DFT results

* otherwise H-covered 3C-SiC(001)-2×1, reaction H(g) + CH3* → CH2* + H2(g) (abstraction by a radical) at a surface Si atom, a neighbouring Si bears H, 1.52 nm² cell: rev-vdW-DF2//r2SCAN+rVV10 (remark: not checked against measurements) reaction energy (from the separated reactants to the separated products) -0.45 eV, reaction energy (from the separated reactants to the adsorbed products, before desorption) -0.49 eV, desorption energy of the gaseous product 0.05 eV
* amorphous phase of In-Ga-Zn-O with 2:3:1 cation stoichiometry, Ga atom (with a share of the trapped electrons; neighbours O at 1.94, 1.97 and 2.03 Å; nearest metal In at 2.80 Å; 4.64 Å from the defect) at interstitial H (charge -1; as a hydroxyl; nearest metals Zn at 2.4 Å, Zn at 2.5 Å, In at 2.6 Å, Ga at 2.9 Å and Ga at 3.3 Å): LAK on r2SCAN geometries (remark: such values missed their lab check; a learned potential made the glass; metals trap two of the electrons, and in HSE06 such forms are almost never as stable as charge +1; includes a lasting rearrangement of the glass) quadrupole coupling C_Q of ⁷¹Ga -19.5 MHz, field-gradient asymmetry η 0.75
* monolayer WSe₂, one impact of a neutral 25 eV Xe atom, normal incidence, impact line 0.51 Å from a top Se atom and 1.48 Å from a W atom 1.7 Å below the top, slab at 0 K: r2SCAN molecular dynamics (remark: one trajectory, not a mean) kinetic energy of the atoms that stay (at the run's end, after 563 fs) 5.42 eV, gain in potential energy (at the run's end, after 563 fs) 13.75 eV, energy carried off by the damping that stands for the surrounding solid (at the run's end, after 563 fs) 3.69 eV
* monoclinic HfO2 (space group P21/c), Sn on Hf's site next to interstitial Cu, charge +1, atom: Sn with 7 O at 2.05 to 2.54 Å and 1 Cu at 2.54 Å, part of the defect: PBEsol ΔSCF on r2SCAN geometries (remark: such values missed their lab check, which had only other elements) core-level Sn 3d binding-energy shift (relative to Sn on Hf's site at charge 0) 0.24 eV
* GaN (gallium nitride), Fe_{Ga}–S_{N}, charge +1, spin 5/2, about C3v symmetry, nucleus: Fe with 3 N at 1.93 Å and 1 S at 2.29 Å, part of the defect and with the most spin: HSE06 hybrid DFT net spin on the atom (in its Voronoi cell) 4.073 electrons, net s spin on the atom (in its PAW sphere) 0.029 electrons, net p spin on the atom (in its PAW sphere) 0.083 electrons, net d spin on the atom (in its PAW sphere) 3.871 electrons
* amorphous In-Ga-Zn oxide (In:Ga:Zn = 3:1:1), Ga atom (neighbours O at 1.89, 1.95, 2.04, 2.05, 2.08 and 2.22 Å; nearest metal Ga at 2.89 Å; 6.03 Å from the defect) at an O vacancy holding one H (charge 0; as H on metal; the missing O was bonded to 2 In and 2 Zn; nearest metals Zn at 1.9 Å, In at 2.3 Å, In at 2.3 Å, Zn at 2.5 Å and Zn at 3.1 Å): r2SCAN meta-GGA (remark: not checked against measurements; a learned potential made the glass; it may ionize in a larger cell; this method's Ga and In couplings were 30 to 70% too small in two measured radicals; the isotropic part lacks core polarization; this form is never the stable one in HSE06) isotropic ⁶⁹Ga hyperfine coupling 159 MHz, principal ⁶⁹Ga hyperfine value (smallest in size) 156 MHz, principal ⁶⁹Ga hyperfine value (middle in size) 156 MHz, principal ⁶⁹Ga hyperfine value (largest in size) 166 MHz
* reaction [Ag(H₂O)₅]⁺ + Br⁻ ⇌ [AgBr(H₂O)₂] + 3 H₂O in aqueous solution: r2SCAN-D4/SMD//B3LYP-D4 with no outer waters (remark: the same calculation in ωB97M-V/SMD missed its lab check; the method's mean absolute error on like measurements is 10.1 log units; a structure keeps a stray imaginary mode) log10 of the binding constant at 25 °C 13.6
* the aqueous oxidation of the Si-Ge bond of Si(OH)3-GeH3 (a cluster model of SiGe) by ClO⁻, 3 further explicit waters, etchant at 1 mol/L, one-step oxidation: PBE0-D3(BJ)/SMD//B3LYP-D4 (remark: this method missed its lab check; the change with temperature is unreliable; only the oxidant's O transfer was searched, and its Cl transfer may be much faster; ωB97M-V's barriers for Ge and SiGe are far above those from measured etch rates) log10 of the Eyring rate per bond in s⁻¹ (80 °C, 1 mol/L of etchant) 4.9
* Al₂O₃ on the cation-terminated In₀.₅Ga₀.₅As(001) surface, Ga dangling bond (backed by two As and one O) with added F (charge 0; at the interface; nearest its centre are F at 0.9 Å, Ga at 0.9 Å and O at 2.4 Å) in a stack: PBEsol on HSE06 geometries (remark: atoms' shifts narrowly missed their lab check; one small model of the interface; the alloy is an ordered stand-in) initial-state Ga 2p binding-energy shift caused by the defect (one atom 0.9 Å from the defect's centre) 0.14 eV, initial-state O 1s binding-energy shift caused by the defect (one atom 2.4 Å from the defect's centre) 0.10 eV, initial-state O 1s binding-energy shift caused by the defect (one atom 2.6 Å from the defect's centre) -0.23 eV, initial-state Al 2p binding-energy shift caused by the defect (one atom 2.7 Å from the defect's centre) -0.03 eV, initial-state As 3d binding-energy shift caused by the defect (one atom 2.8 Å from the defect's centre, the lower in value of 2 sorts there) 0.07 eV, initial-state As 3d binding-energy shift caused by the defect (one atom 2.8 Å from the defect's centre, the higher in value of 2 sorts there) 0.17 eV
* 2H-WSe2 (P63/mmc) with Sb on 1% of the Se sites (3.2×10²⁰ cm⁻³), bulk layered crystal, periodic array of neutral dopants, at the undoped r2SCAN+rVV10 lattice, no spin-orbit coupling: r2SCAN on r2SCAN+rVV10 geometries (remark: the same calculation in HSE06 missed its lab check) optical effective mass along c (undoped host with as many holes in rigid bands) 0.962 m_e, optical effective mass perpendicular to c (undoped host with as many holes in rigid bands) 0.810 m_e
* polar Pca2₁ phase of ZrO₂ with 6.25 cat.% Sr and 12.5 cat.% Ta, fully relaxed, one Zr₂₆Ta₄Sr₂O₆₄ SQS, uniform shift-across (SA) switching path through Pbcm, O passing through the cation planes: r2SCAN meta-GGA (remark: the same calculation in r2SCAN+rVV10 missed its lab check; real films switch at far lower fields) intrinsic coercive field from the path's steepest slope (forward) 13.4 MV/cm, intrinsic coercive field from the path's steepest slope (backward) 14.6 MV/cm
* amorphous InGaZnO₄ bearing 6.9 OH groups per square nanometer, N atom (bonded to 2 C and Hf; N-C 1.45 Å, N-Hf 2.01 Å; one of 2 alike) of intact adsorbed Hf(NEtMe)4, adsorption density 0.43 nm⁻²: PBEsol ΔSCF on r2SCAN+rVV10 geometries (remark: its lab check passed, but had no case like this; one small patch, and a learned potential made the glass; the surface is metastable, as it has a lower form; at best metastable, as a reacted form is lower) core-level N 1s binding energy (from the vacuum level of the adsorbate-free surface, calibrated to one measured line) 402.66 eV